- BaSn5 [P6/mmm, No. 191], Ge_Sn center (4-fold site), x_Ge = 6.67%: GGA-PBEsol lattice constant a 5.324 Å, lattice constant c 7.028 Å, mean distance from the doped site to its 4 nearest neighbours 2.913 Å, change in volume per atom -1.266 %
- HfZr3O8 [I-42m]: GGA-PBEsol lattice constant a 5.056 Å, lattice constant c 10.32 Å
- Hf8N5 [P-4m2, No. 115]: r²SCAN lattice constant a 4.485 Å, lattice constant c 9.139 Å
- PdCoPt3Ni3 [P-4m2, No. 115], Cu_Pt center (next to 4 Ni, 4 Pd and 4 Pt), x_Cu = 16.7%: GGA-PBEsol lattice constant a 3.684 Å, lattice constant c 7.411 Å, mean distance from the doped site to its 12 nearest neighbours 2.664 Å, change in volume per atom -1.796 %
- CoNi2Si6 [P-3m1]: GGA-PBE lattice constant a 3.828 Å, lattice constant c 9.353 Å, density 4.825 g/cm³, mean distance to the nearest neighbour 2.320 Å, shortest distance between two atoms 2.292 Å
- rocksalt sodium bromide, Te_Br center, site fraction 1/16: GGA-PBE lattice constant a 6.075 Å, mean distance from the doped site to its 6 nearest neighbours 3.152 Å, change in volume per atom 2.013 %
- In5Al3P4As4 [P1, No. 1], Sn_In center (site 2 of 5), site fraction 1/10: GGA-PBEsol lattice constant a 4.118 Å, lattice constant b 9.197 Å, lattice constant c 10.93 Å, mean distance from the doped site to its 4 nearest neighbours 2.598 Å, change in volume per atom 0.422 %
- In2AlP2As [Imm2, No. 44]: GGA-PBE lattice constant a 4.163 Å, lattice constant b 12.42 Å, lattice constant c 5.882 Å, density 4.296 g/cm³, mean distance to the nearest neighbour 2.465 Å, shortest distance between two atoms 2.380 Å